Simulation summary

Crystal & Space group & Case & Functional & Result \\
\hline
BiSbTe & P4/nmm, tetragonal & - & PBEsol+SOC & density of electronic states g(E) within roughly 0.2 eV on either side of the Fermi level 0.435 states/eV per atom \\
La₂Y₂O₄I₃Br & I4mm, tetragonal & on the lattice of La2Bi2O4I3Br & evGW0@PBEsol & calculated VBM–CBM gap 5.58 eV \\